## α-cristobalite SiO2(101) with 4.9 single silanols per nm², reaction O-SiH2I* + H → O-SiHI* + H2 (hydrogen abstraction by a radical; following O-H* + SiH2I2 → O-SiH2I* + HI; the grafted Si is bonded to one O of the surface), 1.63 nm² cell
HSE06-D3(BJ)//r²SCAN+rVV10 with a ωB97M-V cluster correction results
remark: not checked against measurements; no saddle was found
overall barrier (largest rise from any state to a later one, desorption included): 0.10 eV

## Mo(110) with 3.6 F per nm² on its terrace, etch step *MoF4 + *F → MoF5(g) (the Mo is an adatom, and takes F from the terrace), 1.12 nm² cell
r²SCAN+rVV10 results
remark: not checked against measurements; a higher saddle may lie on the way; the open-shell product is less sure
overall barrier (largest rise from any state to a later one, desorption included): 5.54 eV